DFT results

## zincblende GaAs, C_i, charge 0, spin 1, about Cs symmetry, nucleus: Ga with 1 C at 1.97 Å and 3 As at 2.43 to 2.54 Å, 1.97 Å from the atom with the most spin, the lower in isotropic coupling's size of 2 such
DD-PBE0 on HSE06 geometries results
remark: the isotropic part lacks core polarization
Fermi contact term for ⁶⁹Ga: 88.0 MHz
⁶⁹Ga anisotropic hyperfine parameter b (A∥ = a + 2b): 4.11 MHz

## cubic Y2O3, V_Y, charge +2, spin 3/2, on the Y site with 6 O at a mean 2.28 Å, about C2 symmetry, nucleus: Y with 6 O at 2.22 to 2.32 Å, 2.29 Å from the atom with the most spin, mean of 2 alike
HSE06 hybrid DFT results
remark: the state is in doubt; the ground state is unsure
Voronoi atomic spin population ρ: -0.008 electrons
N_s↑ − N_s↓ in the atom's PAW sphere: -0.001 electrons
p-orbital spin population in the atom's PAW sphere: -0.005 electrons
d-orbital spin population in the atom's PAW sphere: -0.010 electrons
N_f↑ − N_f↓ in the atom's PAW sphere: 0.001 electrons

## OH/NH-covered β-Si3N4(0001), with 6.0 OH nm⁻² and 6.0 NH nm⁻², bis(cyclopentadienyl)ruthenium adsorbed, simulation cell cross-section 1.50 nm²
rev-vdW-DF2//r2SCAN+rVV10 results
remark: not checked against measurements; the slab has a lower form
energy change on adsorption of the intact molecule (negative if bound): -0.55 eV

## clean tungsten (110) surface, reaction Hf(OiPr)4 → C12H27HfO4* + H* (by C-H scission; Hf(OiPr)4 = tetraisopropoxohafnium), simulation cell cross-section 1.48 nm²
RPBE//r2SCAN+rVV10 results
remark: r2SCAN+rVV10 missed its lab check on barriers
transition-state energy relative to the adsorbed state: 0.77 eV
energy of the transition state with respect to the separated reactants: 0.76 eV

## RhH(CO)4 + SiH2 → Rh(SiH3)(CO)4 (insertion, gas phase)
PBE0-D3(BJ)//ωB97X-D3(BJ) results
remark: the same calculation in ωB97M-V missed its lab check on activation energies; a lower saddle may exist
relative enthalpy ΔH of the singlet TS in step 1 of 2 at 298 K (separated reactants as zero): -55.5 kJ/mol

## the gas-phase dissociative ionization e⁻ + NbO2Cl → NbOCl + O⁺ + 2 e⁻
B2GP-PLYP-D3(BJ)//ωB97X-D3(BJ) results
remark: not checked against measurements
thermodynamic threshold (T = 0 K): 20.57 eV

## normal-density amorphous SiO2 generated by bond switching, one Ar atom, at rest in the lowest-energy site of one cell, centered 3.2 Å from the nearest atom of the pristine glass, shortest contact Ar–O 3.22 Å
r2SCAN+rVV10 results
remark: the glass is a bond-switching model
Bader charge on Ar: 0.00 e
max. atomic displ. (host atoms): 0.03 Å
glass strain energy: 0.00 eV

## Hf0.5Zr0.5O2:Lu (12.5 cat%) in the monoclinic P21/c phase with compensating V_O on 3.12% of sites, fully relaxed, single Hf14Zr14Lu4O62 SQS
r2SCAN+rVV10 results
ECN(Lu): 6.5
mean Lu bond length: 2.221 Å
ECN(Hf): 6.5
mean Hf bond length: 2.117 Å
ECN(Zr): 6.5
mean Zr bond length: 2.136 Å

## free pair of neutral aluminum and tantalum atoms, most stable electronic state found, E = 0 for the dissociated atoms
scalar-relativistic CCSD(T) results
remark: not checked against measurements; lacks spin-orbit coupling, which matters here
interaction energy at a separation of 1.5 Å: 13.88 eV
interaction energy at a separation of 1.6 Å: 8.937 eV
interaction energy at a separation of 1.8 Å: 3.210 eV
interaction energy at a separation of 2.2 Å: -0.928 eV
interaction energy at a separation of 2.4 Å: -1.707 eV

## CH2CHCHO* → CH2CHCO* + H* on Rh(111)
harmonic transition-state theory on RPBE//rev-vdW-DF2 results
log10 of the forward rate constant in s⁻¹ at 200 °C: 11.3
log10 of the forward rate constant in s⁻¹ at 300 °C: 11.7
log10 of the forward rate constant in s⁻¹ at 400 °C: 11.9
lg(k_rev/s⁻¹) at 300 °C, site-normalised, unit coverages: 8.0
log10 of the reactive sticking coefficient at 300 °C: -0.8

## amorphous oxide of In and Ga in the atomic ratio 1:1, Ga atom (bonded to 4 O; 2.86 Å from the defect) at an O vacancy holding one H (charge -1; as H on metal; the missing O was bonded to 2 In and 1 Ga; nearest metals Ga at 1.7 Å, In at 2.3 Å, In at 2.4 Å, Ga at 3.1 Å and In at 3.2 Å)
r2SCAN meta-GGA results
remark: not checked against measurements; a learned potential made the glass; metals trap two of the electrons, and in HSE06 such forms are almost never as stable as charge +1; without the cell's charged background, about 0.2 eV higher per unit of positive charge; with the core hole its sign may differ
initial-state Ga 1s core-level binding energy shift relative to the Ga average in the defect-free film: -0.02 eV
change in the atom's initial-state Ga 1s binding energy on introducing the defect: 0.09 eV

## the reaction AlCpI* → AlI* + (Cp)* on Al-terminated Al3Ti(110)
r2SCAN+rVV10//rev-vdW-DF2 results
remark: this method puts whole depositions too far uphill
reaction energy with each species adsorbed separately: 0.40 eV